Computed values

Within rev-vdW-DF2, the reaction Mo(CH2CHCHCH2)2* + O* → Mo(CH2CHCHCH2)* + CH2CHCH(CH2)O* on Mo(110) (remark: this method missed its lab check; a lower path, on which other bonds change too, may exist; the barrier may be too low, as DFT didn't follow the whole path; the barrier may be far too high, as the path may not begin at the reactant's lowest pose) is found to have a transition-state energy relative to the separately adsorbed reactants of 2.93 eV. Within r2SCAN+rVV10//rev-vdW-DF2, the surface reaction AlH(CH3)2F(ads) + TiF3(ads) → Ti(CH3)F3(ads) + AlH(CH3)F(ads) on Al-terminated Al3Ti(110) (remark: the same calculation in rev-vdW-DF2 missed its lab check; may include the slab's own magnetism) is found to have a transition-state energy relative to the separately adsorbed reactants of 0.32 eV. the surface reaction AlH3Cl(ads) + IrCl2(ads) → AlH2Cl(ads) + IrHCl2(ads) on Ir(111) was studied in optB88-vdW//rev-vdW-DF2 (remark: the same calculation in rev-vdW-DF2 missed its lab check; a bond is so stretched that an adsorbate may be little more than its pieces; the barrier may be far too high, as the path may not begin at the reactant's lowest pose; only an estimate, as no saddle converged), where its transition-state energy relative to the separately adsorbed reactants equals 0.46 eV. the reaction W((CH3)3CN)2(N(CH3)2)2* + H* → W((CH3)3CN)2(N(CH3)2)* + HN(CH3)2* on W(110) was studied in rev-vdW-DF2 (remark: this method missed its lab check), where its transition-state energy relative to the separately adsorbed reactants equals 1.48 eV.